Computed values

1. IrPdAs [P4/nmm, #129]: DFT-r2SCAN bulk modulus 177 GPa
2. ZrTe2 [R-3m]: r2SCAN+rVV10 bulk modulus 25 GPa
3. ordered YNi₂Ge₀.₅Si₁.₅ [P-4m2, #115]: DFT-r2SCAN bulk modulus 146 GPa
4. TlTaSe₃ [Pnma, #62]: r2SCAN+rVV10 bulk modulus 36 GPa
5. Y₃Ni₄B₄C₃ [I4/mmm, #139]: DFT-r2SCAN bulk modulus 179 GPa
6. Zr₂BiAs [P6₃/mmc, #194]: DFT-r2SCAN bulk modulus 107 GPa
7. Tm(HCO₂)₃ [R3m, #160]: DFT-r2SCAN bulk modulus 99 GPa
8. Ta₂NbPt₃ [Pmma, #51]: DFT-r2SCAN bulk modulus 260 GPa